Relaxed structures from a DFT study of interstitial O near the interface of orthorhombic Hf0.5Zr0.5O2(100) on amorphous SiO2

They can include metastable forms and reference structures, such as a clean host or a free molecule. Learned potentials proposed many of the starting structures, and made any amorphous part.

A periodic cell (Hf25O175Si37Zr25, charge -2), relaxed in r2SCAN:
262
Lattice="11.3069 0 0 0.0483 11.343 0 0 0 25.8547" pbc="T T T"
O 11.172 10.284 0.024
O 6.716 1.087 0.137
O 2.868 6 0.194
O 9.277 1.881 0.266
O 0.337 6.769 0.319
O 4.959 7.655 0.262
O 7.27 8.841 0.281
O 2.432 10.893 0.341
O 4.847 4.091 0.424
Zr 2.429 1.844 0.928
Zr 9.112 4.109 0.947
Hf 1.09 4.96 0.933
Hf 3.549 9.26 0.997
Zr 11.294 8.613 1.163
Zr 6.825 10.714 1.237
Zr 4.651 5.828 1.293
Hf 10.454 0.619 1.424
Hf 5.923 2.773 1.365
Hf 8.242 7.389 1.395
O 8.788 10.733 1.734
O 4.258 1.576 1.763
O 10.918 3.663 1.829
O 6.611 6.168 1.845
O 1.858 8.437 1.865
O 7.703 3.319 2.447
O 2.039 3.42 2.443
O 5.347 10.09 2.404
O 0.938 1.091 2.463
O 9.931 7.923 2.547
O 8.912 5.605 2.587
O 6.492 1.033 2.736
O 3.248 5.593 2.695
O 4.159 7.936 2.655
O 11.038 10.238 2.675
O 0.72 6.11 2.942
O 5.303 4.011 3.022
O 7.505 8.627 2.991
O 3.014 10.733 3.036
O 9.787 1.61 3.112
Zr 4.6 0.505 3.607
Zr 0.278 2.852 3.614
Zr 2.433 7.334 3.615
Zr 7.072 5.116 3.653
Zr 9.272 9.693 3.712
Hf 7.954 1.814 4.022
Hf 3.44 4.079 4.031
Hf 10.323 6.3 4.011
Hf 5.657 8.596 3.953
Hf 1.257 10.889 3.974
O 3.5 1.983 4.458
O 10.343 4.237 4.517
O 5.823 6.529 4.459
O 1.244 8.795 4.489
O 8.088 11.094 4.515
O 0.514 1.286 5.04
O 5.071 10.342 5.033
O 7.305 3.56 5.072
O 2.758 5.82 5.138
O 9.584 8.092 5.052
O 1.692 3.556 5.244
O 8.483 5.829 5.219
O 6.192 1.299 5.337
O 3.951 8.088 5.256
O 10.718 10.387 5.268
O 4.691 4.252 5.726
O 0.191 6.518 5.724
O 6.965 8.809 5.678
O 2.471 11.079 5.723
O 9.174 2.013 5.762
Zr 2.32 1.8 6.296
Zr 9.122 4.086 6.305
Zr 4.586 6.354 6.287
Zr 0.087 8.636 6.273
Zr 6.862 10.892 6.292
Hf 10.381 0.636 6.616
Hf 8.136 7.428 6.59
Hf 3.662 9.683 6.615
Hf 5.874 2.882 6.672
Hf 1.38 5.139 6.671
O 6.448 6.222 7.099
O 1.943 8.548 7.119
O 4.148 1.736 7.187
O 10.963 3.973 7.171
O 8.695 10.832 7.161
O 0.841 1.134 7.617
O 9.908 7.957 7.641
O 7.641 3.436 7.729
O 3.165 5.659 7.708
O 5.417 10.239 7.666
O 8.801 5.692 7.847
O 11.054 10.224 7.826
O 4.297 7.984 7.856
O 6.539 1.167 7.981
O 2.002 3.4 7.961
O 7.529 8.558 8.319
O 9.78 1.758 8.425
O 5.25 3.947 8.431
O 0.768 6.268 8.352
O 3.074 10.818 8.378
Zr 6.959 5.229 8.929
Zr 2.524 7.44 8.894
Zr 9.228 9.745 8.893
Zr 4.758 0.653 8.982
Zr 0.188 2.893 8.974
Hf 10.227 6.433 9.195
Hf 1.229 10.844 9.159
Hf 5.719 8.714 9.294
Hf 7.945 1.939 9.361
Hf 3.438 4.049 9.374
O 1.218 8.781 9.637
O 5.706 6.616 9.672
O 10.332 4.367 9.836
O 8.272 11.282 9.936
O 3.528 1.975 9.998
O 0.622 1.228 10.143
O 9.634 8.167 10.234
O 2.732 5.834 10.273
O 5.158 10.47 10.267
O 7.319 3.716 10.421
O 8.43 5.993 10.404
O 10.719 10.396 10.358
O 3.916 8.213 10.525
O 6.196 1.471 10.634
O 1.622 3.551 10.678
O 7.053 8.967 10.923
O 11.323 6.549 11.041
O 9.184 2.217 11.144
O 4.685 4.317 11.052
O 2.258 10.856 11.122
Zr 9.058 4.295 11.519
Zr 4.463 6.419 11.466
Zr 0.168 8.686 11.465
Zr 2.181 1.575 11.563
Hf 10.055 0.436 11.682
Zr 6.776 10.976 11.684
Hf 1.233 5.271 11.91
Hf 8.274 7.585 11.852
Hf 5.916 3.059 12.141
O 6.404 6.419 12.141
O 1.884 8.232 12.252
Hf 3.394 9.537 12.295
O 10.866 3.993 12.581
O 8.508 11.131 12.571
O 0.287 1.503 12.655
O 3.027 5.813 12.86
O 9.923 8.224 12.889
O 11.036 10.347 12.921
O 3.513 0.977 12.954
O 8.791 5.836 12.988
O 6.112 1.279 13.148
O 5.22 10.388 13.074
O 7.467 3.838 13.227
O 4.639 7.773 13.176
O 1.871 3.275 13.371
Si 0.25 2.867 13.52
O 7.315 8.329 13.517
O 4.521 3.435 13.56
Si 6.134 7.276 13.569
Si 4.829 0.488 13.796
O 0.829 5.878 13.816
Si 10.398 9.319 14.038
O 2.767 9.883 14.142
Si 7.838 5.179 14.165
Si 3.186 3.509 14.443
Si 2.313 6.142 14.364
O 6.505 6.051 14.6
O 0.403 8.741 14.756
O 10.9 2.612 14.925
O 9.3 9.722 15.124
O 2.926 4.901 15.213
O 2.604 7.476 15.195
Si 1.944 8.969 15.186
O 4.781 0.606 15.406
O 2.943 2.334 15.511
O 8.736 4.985 15.467
O 0.387 0.353 16.064
O 9.635 7.403 16.159
Si 4.197 1.79 16.393
Si 11.041 1.798 16.354
O 5.212 3.061 16.47
Si 9.279 8.95 16.608
Si 9.446 5.886 16.655
O 1.879 9.623 16.668
O 9.593 1.581 17.005
O 10.883 5.195 16.965
Si 0.612 10.508 17.194
O 0.628 2.79 17.27
O 10.591 9.597 17.349
O 7.628 3.184 17.388
O 7.925 8.984 17.407
Si 6.122 3.608 17.719
O 3.725 1.39 17.884
O 6.08 5.205 17.965
O 8.61 5.844 18.008
Si 11.231 4.035 18.051
Si 8.798 2.401 18.195
O 0.913 11.273 18.581
O 9.896 3.483 18.743
O 7.135 10.941 18.65
Si 7.232 6.016 18.844
O 5.534 2.85 19.017
Si 7.098 9.241 18.958
O 6.955 7.523 19.112
O 0.929 4.574 19.169
Si 4.28 1.899 19.348
O 8.192 1.62 19.394
O 5.403 9.274 19.38
O 1.396 7.098 19.758
O 9.895 11.282 19.818
Si 8.208 11.282 19.882
Si 0.109 10.995 19.984
O 4.706 0.642 20.228
O 7.402 5.166 20.236
O 8.1 9.571 20.227
O 3.252 2.747 20.317
Si 1.291 5.596 20.332
O 0.436 9.455 20.296
O 3.047 8.98 20.618
Si 1.552 8.408 20.711
Si 4.684 8.965 20.755
O 2.715 5.216 20.966
O 0.721 0.561 21.168
O 5.098 4.327 21.221
O 7.723 0.457 21.428
Si 3.575 3.937 21.397
Si 6.644 4.604 21.533
O 5.087 7.542 21.457
O 0.246 5.581 21.591
Si 4.632 0.296 21.806
O 5.015 10.075 21.927
O 7.327 3.215 22.002
O 1.116 7.974 22.227
O 3.127 0.562 22.307
Si 7.19 1.626 22.333
Si 1.552 0.724 22.514
O 5.612 1.288 22.644
O 6.561 5.737 22.724
Si 0.487 6.609 22.823
Si 5.507 6.962 22.885
O 3.321 3.659 22.992
O 1.275 2.177 23.201
O 8.054 1.509 23.739
O 4.177 6.557 23.741
O 10.426 6.715 23.679
O 1.178 10.957 23.652
O 6.239 8.116 23.796
O 1.635 6.137 23.867
Si 2.466 2.852 24.096
Si 2.859 6.875 24.646
O 3.263 1.726 24.942
O 2.691 8.419 25.133
Si 7.902 1.936 25.24
Si 5.905 8.65 25.25
Si 1.122 11.117 25.233
Si 10.197 6.428 25.261
O 1.876 3.588 25.491
O 10.686 4.777 25.533
O 5.222 10.083 25.61
O 7.417 3.429 25.675
O 0.584 1.232 25.802
O 8.649 5.89 25.82
O 9.686 7.981 25.843

A periodic cell (Hf25O175Si37Zr25, charge -1, net moment 1 μB), relaxed in r2SCAN:
262
Lattice="11.3069 0 0 0.0483 11.343 0 0 0 25.8547" pbc="T T T"
O 11.192 10.333 0.025
O 2.87 6.091 0.061
O 6.714 1.123 0.186
O 4.954 7.722 0.226
O 9.299 1.9 0.265
O 0.375 6.834 0.273
O 7.282 8.877 0.271
O 2.446 10.981 0.334
O 4.895 4.171 0.392
Zr 9.143 4.141 0.933
Zr 2.427 1.884 0.972
Hf 1.137 5.059 0.987
Hf 3.555 9.351 1.021
Zr 4.625 5.908 1.242
Zr 11.295 8.649 1.161
Zr 6.834 10.733 1.268
Hf 10.465 0.647 1.441
Hf 5.911 2.824 1.356
Hf 8.241 7.415 1.386
O 8.8 10.768 1.743
O 4.261 1.642 1.802
O 10.941 3.72 1.833
O 6.588 6.225 1.84
O 1.872 8.482 1.85
O 7.688 3.349 2.422
O 5.323 10.107 2.391
O 0.935 1.108 2.477
O 2.029 3.413 2.496
O 9.922 7.953 2.542
O 3.147 5.596 2.57
O 8.898 5.634 2.582
O 4.167 7.929 2.646
O 11.041 10.261 2.682
O 6.488 1.046 2.756
O 0.692 6.17 2.922
O 5.283 4.068 3.009
O 7.496 8.684 2.974
O 3.014 10.761 3.013
O 9.783 1.656 3.108
Zr 4.602 0.536 3.626
Zr 0.263 2.875 3.63
Zr 7.06 5.143 3.637
Zr 2.429 7.363 3.604
Zr 9.275 9.717 3.716
Hf 7.948 1.84 4.022
Hf 3.43 4.106 3.999
Hf 10.301 6.33 4.015
Hf 5.657 8.61 3.951
Hf 1.262 10.909 3.981
O 3.512 2.019 4.468
O 10.34 4.272 4.522
O 5.822 6.551 4.461
O 1.253 8.814 4.487
O 8.105 11.123 4.527
O 0.513 1.3 5.039
O 5.079 10.355 5.025
O 7.3 3.582 5.059
O 2.769 5.834 5.085
O 9.58 8.111 5.054
O 1.686 3.577 5.247
O 8.473 5.852 5.222
O 6.192 1.316 5.344
O 3.947 8.105 5.257
O 10.726 10.399 5.275
O 4.687 4.271 5.721
O 0.201 6.542 5.713
O 6.97 8.823 5.674
O 2.495 11.101 5.709
O 9.177 2.037 5.763
Zr 2.32 1.823 6.295
Zr 9.114 4.103 6.307
Zr 4.586 6.363 6.281
Zr 0.084 8.648 6.277
Zr 6.866 10.906 6.294
Hf 10.374 0.648 6.618
Hf 8.128 7.442 6.599
Hf 3.663 9.695 6.614
Hf 5.864 2.901 6.668
Hf 1.37 5.151 6.659
O 6.44 6.24 7.11
O 1.936 8.579 7.133
O 4.152 1.751 7.192
O 10.958 3.992 7.174
O 8.692 10.84 7.177
O 0.837 1.138 7.596
O 9.904 7.963 7.646
O 7.633 3.446 7.729
O 3.148 5.676 7.683
O 5.416 10.246 7.657
O 11.045 10.229 7.838
O 2.006 3.405 7.949
O 8.79 5.701 7.859
O 4.29 7.993 7.866
O 6.547 1.17 7.988
O 7.523 8.573 8.332
O 9.777 1.761 8.433
O 5.246 3.967 8.431
O 0.758 6.273 8.351
O 3.077 10.827 8.38
Zr 6.955 5.23 8.934
Zr 2.518 7.442 8.896
Zr 9.23 9.746 8.902
Zr 4.766 0.654 8.973
Zr 0.195 2.89 8.967
Hf 10.222 6.429 9.202
Hf 1.234 10.819 9.156
Hf 5.709 8.713 9.302
Hf 7.946 1.937 9.369
Hf 3.434 4.047 9.368
O 5.704 6.618 9.69
O 1.204 8.763 9.659
O 10.326 4.359 9.85
O 3.547 1.98 9.997
O 8.294 11.282 9.98
O 0.667 1.214 10.096
O 9.614 8.162 10.245
O 2.73 5.829 10.265
O 5.177 10.474 10.253
O 7.318 3.711 10.43
O 8.424 5.98 10.427
O 10.724 10.391 10.386
O 6.199 1.466 10.646
O 1.608 3.546 10.648
O 3.899 8.216 10.554
O 11.311 6.542 11.046
O 7.031 8.95 10.953
O 4.672 4.306 11.061
O 2.265 10.826 11.141
O 9.175 2.205 11.165
Zr 2.196 1.548 11.529
Zr 9.062 4.279 11.535
Zr 4.452 6.416 11.468
Zr 0.141 8.674 11.48
Hf 9.999 0.406 11.701
Zr 6.745 10.962 11.7
Hf 1.224 5.252 11.892
Hf 8.246 7.561 11.862
Hf 5.919 3.053 12.132
O 6.387 6.374 12.17
O 1.84 8.22 12.301
Hf 3.343 9.515 12.375
O 0.301 1.467 12.583
O 10.866 3.956 12.597
O 8.464 11.114 12.616
O 3.002 5.811 12.848
O 9.901 8.184 12.898
O 3.483 0.964 12.984
O 8.789 5.81 13.034
O 10.969 10.33 12.988
O 5.186 10.376 13.112
O 6.087 1.268 13.158
O 4.622 7.745 13.207
O 1.915 3.262 13.289
O 7.466 3.808 13.253
Si 0.309 2.816 13.463
O 7.291 8.291 13.539
O 4.55 3.43 13.585
Si 6.114 7.235 13.59
Si 4.805 0.49 13.812
O 0.801 5.845 13.806
Si 10.338 9.266 14.068
Si 7.829 5.145 14.192
O 2.684 9.866 14.214
Si 3.184 3.511 14.405
Si 2.281 6.132 14.352
O 6.502 6.023 14.639
O 0.309 8.689 14.844
O 11.149 2.48 14.911
O 9.164 9.535 15.136
O 2.91 4.891 15.19
O 2.548 7.454 15.201
Si 1.862 8.94 15.257
O 4.76 0.622 15.435
O 2.91 2.35 15.493
O 8.69 4.925 15.534
O 0.453 0.107 16.197
Si 11.186 1.589 16.286
Si 4.125 1.795 16.399
O 9.481 7.292 16.474
O 9.605 1.495 16.625
O 5.157 3.05 16.573
Si 9.161 8.892 16.648
Si 9.444 5.702 16.77
O 1.812 9.467 16.782
O 10.849 4.942 17.05
O 0.651 2.581 17.31
O 7.721 9.089 17.425
O 10.34 9.658 17.415
O 7.57 2.846 17.455
Si 0.56 10.29 17.49
Si 6.126 3.424 17.82
O 3.644 1.395 17.896
Si 8.85 2.013 17.943
Si 11.176 3.74 18.121
O 6.184 5.003 18.183
O 8.704 5.47 18.174
O 0.603 0.113 18.669
O 9.845 3.014 18.737
O 8.42 0.73 18.802
Si 7.06 8.834 18.915
Si 7.389 5.709 19.043
O 0.761 9.051 18.979
O 5.595 2.613 19.111
O 5.464 9.027 19.218
O 0.752 4.235 19.346
O 7.287 7.283 19.254
Si 4.221 1.807 19.378
O 1.175 6.813 19.621
O 7.814 9.808 19.961
O 4.588 0.449 20.137
Si 8.644 11.179 20.131
Si 0.413 11.129 20.242
O 3.132 8.237 20.294
Si 1.48 8.319 20.323
O 3.32 2.686 20.413
Si 1.144 5.406 20.366
O 7.534 5.007 20.488
O 10.157 10.788 20.473
Si 4.634 8.657 20.593
O 1.47 10.022 20.748
O 2.609 5.111 20.977
O 5.086 4.438 21.14
O 0.714 1.026 21.232
O 8.011 0.745 21.32
Si 3.592 3.951 21.432
O 5.383 7.431 21.365
Si 4.524 0.089 21.716
Si 6.577 4.561 21.711
O 0.157 5.445 21.666
O 4.734 9.838 21.724
O 0.695 7.992 21.781
O 7.089 3.124 22.228
O 3.14 0.585 22.34
Si 7.173 1.528 22.419
O 5.705 0.862 22.525
Si 1.585 0.912 22.58
Si 0.356 6.702 22.681
O 6.514 5.68 22.896
Si 5.55 6.996 22.905
O 3.504 3.722 23.057
O 1.411 2.349 23.3
O 4.137 6.743 23.639
O 1.138 11.111 23.648
O 1.609 6.478 23.687
O 10.36 6.768 23.65
O 8.021 1.358 23.801
O 6.27 8.188 23.774
Si 2.62 2.967 24.196
Si 2.826 7.052 24.574
O 3.383 1.813 25.016
O 2.703 8.574 25.122
Si 10.216 6.469 25.241
Si 5.917 8.715 25.24
Si 1.122 11.193 25.24
Si 7.911 1.932 25.276
O 10.728 4.835 25.541
O 7.45 3.444 25.628
O 1.971 3.667 25.574
O 5.25 10.151 25.6
O 0.592 1.304 25.821
O 8.667 5.919 25.814
O 9.696 8.015 25.842

A periodic cell (Hf25O175Si37Zr25, net moment 2 μB), relaxed in r2SCAN:
262
Lattice="11.3069 0 0 0.0483 11.343 0 0 0 25.8547" pbc="T T T"
O 9.676 7.998 0.018
O 11.175 10.279 0.043
O 6.723 1.073 0.167
O 2.865 6.011 0.171
O 4.933 7.656 0.236
O 9.297 1.888 0.293
O 0.333 6.785 0.328
O 7.253 8.844 0.261
O 4.866 4.118 0.413
O 2.433 10.922 0.386
Zr 2.414 1.846 0.968
Zr 9.105 4.127 0.957
Hf 1.085 4.976 0.954
Hf 3.547 9.304 1.07
Zr 11.288 8.614 1.2
Zr 4.637 5.844 1.305
Zr 6.827 10.699 1.283
Hf 10.457 0.619 1.448
Hf 5.904 2.783 1.372
Hf 8.223 7.406 1.411
O 8.792 10.744 1.748
O 4.247 1.597 1.787
O 10.911 3.688 1.833
O 6.59 6.2 1.863
O 1.855 8.447 1.89
O 7.685 3.326 2.44
O 5.314 10.091 2.415
O 0.933 1.096 2.472
O 2.022 3.42 2.451
O 8.892 5.616 2.592
O 9.908 7.933 2.57
O 3.205 5.593 2.678
O 4.156 7.924 2.668
O 11.033 10.243 2.697
O 6.48 1.029 2.755
O 0.698 6.127 2.944
O 5.285 4.033 3.015
O 7.479 8.682 2.974
O 3.006 10.73 3.038
O 9.781 1.625 3.121
Zr 4.593 0.516 3.633
Zr 0.258 2.862 3.631
Zr 2.419 7.336 3.633
Zr 7.057 5.124 3.663
Zr 9.266 9.705 3.735
Hf 7.944 1.823 4.033
Hf 3.426 4.088 4.035
Hf 10.304 6.309 4.026
Hf 5.645 8.599 3.973
Hf 1.253 10.893 3.996
O 3.489 1.996 4.465
O 10.326 4.247 4.523
O 5.817 6.539 4.475
O 1.237 8.803 4.507
O 8.086 11.109 4.534
O 0.504 1.293 5.046
O 5.062 10.347 5.045
O 7.292 3.567 5.075
O 2.751 5.824 5.141
O 9.569 8.102 5.069
O 1.675 3.566 5.246
O 8.468 5.84 5.231
O 6.178 1.306 5.348
O 3.939 8.093 5.273
O 10.711 10.394 5.286
O 4.682 4.261 5.73
O 0.182 6.529 5.729
O 6.96 8.82 5.684
O 2.472 11.091 5.729
O 9.163 2.025 5.772
Zr 2.307 1.813 6.304
Zr 9.106 4.094 6.315
Zr 4.573 6.358 6.299
Zr 0.074 8.642 6.287
Zr 6.852 10.9 6.305
Hf 10.366 0.645 6.627
Hf 8.123 7.438 6.605
Hf 3.651 9.691 6.629
Hf 5.859 2.89 6.68
Hf 1.365 5.146 6.676
O 6.431 6.239 7.118
O 1.929 8.566 7.14
O 4.139 1.746 7.198
O 10.95 3.984 7.177
O 8.681 10.844 7.183
O 0.826 1.141 7.619
O 7.625 3.446 7.74
O 3.148 5.668 7.716
O 9.892 7.967 7.658
O 5.405 10.247 7.678
O 11.038 10.231 7.844
O 8.782 5.703 7.859
O 4.281 7.994 7.879
O 6.531 1.173 7.999
O 1.994 3.406 7.957
O 7.513 8.576 8.34
O 9.765 1.765 8.441
O 5.238 3.964 8.44
O 0.753 6.279 8.359
O 3.063 10.828 8.392
Zr 6.942 5.238 8.933
Zr 2.507 7.45 8.901
Zr 9.216 9.757 8.906
Zr 4.747 0.657 8.986
Zr 0.176 2.903 8.974
Hf 10.21 6.444 9.199
Hf 1.217 10.846 9.164
Hf 5.702 8.725 9.309
Hf 7.932 1.948 9.373
Hf 3.423 4.061 9.37
O 5.694 6.628 9.698
O 1.207 8.787 9.663
O 10.305 4.377 9.836
O 3.525 1.987 10.005
O 8.279 11.296 9.985
O 0.627 1.232 10.135
O 2.726 5.846 10.281
O 9.607 8.178 10.253
O 5.152 10.481 10.282
O 7.3 3.726 10.438
O 8.41 6.003 10.421
O 10.712 10.405 10.384
O 3.892 8.227 10.562
O 6.186 1.478 10.657
O 1.599 3.567 10.651
O 11.312 6.571 11.037
O 7.025 8.972 10.957
O 4.659 4.318 11.073
O 2.258 10.857 11.143
O 9.166 2.23 11.166
Zr 2.181 1.575 11.54
Zr 9.044 4.307 11.52
Zr 4.457 6.427 11.474
Zr 0.144 8.693 11.469
Hf 10.006 0.439 11.692
Zr 6.749 10.985 11.708
Hf 1.234 5.293 11.878
Hf 8.245 7.588 11.857
Hf 5.909 3.07 12.139
O 6.392 6.409 12.176
O 1.841 8.251 12.308
Hf 3.366 9.535 12.328
O 10.868 4.018 12.539
O 0.273 1.507 12.641
O 8.477 11.134 12.616
O 3.01 5.834 12.863
O 9.897 8.217 12.905
O 3.481 1.009 12.987
O 8.787 5.841 13.021
O 10.991 10.361 12.97
O 5.179 10.41 13.12
O 6.095 1.293 13.17
O 4.622 7.777 13.205
O 1.898 3.302 13.291
O 7.454 3.841 13.259
Si 0.284 2.9 13.439
O 7.298 8.327 13.549
O 4.537 3.446 13.605
Si 6.115 7.277 13.591
Si 4.801 0.526 13.812
O 0.797 5.881 13.802
Si 10.345 9.312 14.042
Si 7.819 5.187 14.174
O 2.71 9.89 14.191
Si 3.164 3.532 14.411
Si 2.277 6.147 14.352
O 6.496 6.062 14.641
O 0.314 8.742 14.841
O 11.046 2.714 14.899
O 2.888 4.908 15.205
O 2.545 7.467 15.219
Si 1.885 8.953 15.199
O 9.212 9.63 15.152
O 4.758 0.686 15.438
O 2.855 2.366 15.497
O 8.699 5.001 15.513
O 0.368 0.303 15.989
Si 11.071 1.777 16.216
Si 4.095 1.846 16.392
O 9.529 7.371 16.464
O 9.515 1.583 16.612
O 5.053 3.167 16.552
Si 9.223 8.961 16.645
Si 9.421 5.784 16.747
O 1.801 9.568 16.717
O 10.816 5.021 17.07
Si 0.56 10.508 17.163
O 0.552 2.635 17.337
O 7.496 3.084 17.33
O 7.797 9.159 17.442
O 10.463 9.697 17.411
Si 6.037 3.592 17.764
O 3.667 1.415 17.9
Si 8.697 2.175 17.869
Si 11.089 3.816 18.137
O 8.648 5.588 18.138
O 6.113 5.173 18.152
O 0.87 11.341 18.519
O 8.071 0.944 18.69
O 9.734 3.102 18.716
O 3.799 6.056 18.754
Si 7.081 8.926 18.909
Si 7.347 5.824 19.028
O 5.56 2.766 19.067
O 5.466 9.069 19.184
O 7.32 7.394 19.322
Si 4.251 1.864 19.365
O 0.665 4.329 19.361
O 1.289 6.904 19.705
O 7.793 9.966 19.923
Si 8.444 0.072 19.994
Si 0.315 10.955 19.988
O 0.544 9.374 20.082
O 10.068 11.262 20.105
O 4.715 0.548 20.154
O 3.292 2.672 20.413
O 7.469 5.065 20.441
Si 1.15 5.44 20.393
O 3.079 8.754 20.427
Si 1.55 8.246 20.586
Si 4.689 8.79 20.605
O 2.602 5.101 20.987
O 0.993 0.441 21.149
O 5.066 4.398 21.202
O 7.973 0.897 21.276
O 5.188 7.441 21.357
Si 3.567 3.914 21.454
Si 4.691 0.156 21.73
Si 6.57 4.626 21.708
O 0.152 5.545 21.67
O 5.078 9.932 21.697
O 1.074 7.95 22.112
O 7.188 3.259 22.278
O 3.263 0.404 22.384
Si 7.227 1.663 22.447
Si 1.694 0.655 22.573
O 5.742 1.045 22.576
Si 0.444 6.634 22.843
O 6.494 5.774 22.852
Si 5.456 7.024 22.903
O 3.403 3.665 23.053
O 1.407 2.141 23.154
O 4.079 6.679 23.662
O 10.393 6.791 23.697
O 1.219 10.931 23.685
O 8.09 1.408 23.797
O 6.162 8.223 23.757
O 1.604 6.206 23.869
Si 2.516 2.851 24.146
Si 2.816 6.946 24.674
O 3.306 1.727 24.979
O 2.648 8.476 25.169
Si 7.92 1.911 25.297
Si 10.184 6.453 25.284
Si 5.87 8.682 25.262
Si 1.129 11.109 25.273
O 1.871 3.589 25.494
O 10.678 4.803 25.529
O 5.198 10.109 25.641
O 7.428 3.414 25.653
O 0.584 1.235 25.796
O 8.634 5.907 25.827
